First-principles data

non-crystalline In–Ga–Zn oxide with [In]:[Ga]:[Zn] = 3:1:2, O atom (of a hydroxyl; neighbours Zn at 1.94 Å (which has 4 O), In at 2.23 Å (6 O), Ga at 2.33 Å (5 O); H at 0.980 Å; 0.98 Å from the defect) at interstitial H (charge -1; as a hydroxyl; nearest metals Zn at 2.5 Å, Ga at 2.9 Å, In at 2.9 Å, Ga at 2.9 Å and In at 3.0 Å); r2SCAN ΔSCF (remark: a learned potential made the glass; it may ionize in a larger cell; metals trap two of the electrons, and in HSE06 such forms are almost never as stable as charge +1; without the cell's charged background, about 0.2 eV higher per unit of positive charge); O 1s BE shift vs. mean O BE of the defect-free film: 1.61 eV